Computed values

ordered Hf0.5Zr0.5C [P4/mmm, #123] by vdW-DF-cx (remark: doubtful: it includes the strain energy of another functional's geometry) -> mixing energy relative to ZrC and HfC in the Fm-3m structure 3.001 meV atom⁻¹